Formula & Symmetry & Theory & Result \\
\hline
CdSnO2 & P4mm & LDA & hole mass (harmonic mean over directions) 0.753 m_e \\
BaSrO2 & R-3m & PBEsol & volume 25.6 Å³ per atom \\
Na2SnBr3I3 & Fmm2 & r2SCAN & calculated band gap 0.84 eV \\
NaAg3I4 & P-43m & PBE & lowest optical phonon at the zone centre (negative if imaginary) 24.17 cm⁻¹; mean electronic relative permittivity 4.247 \\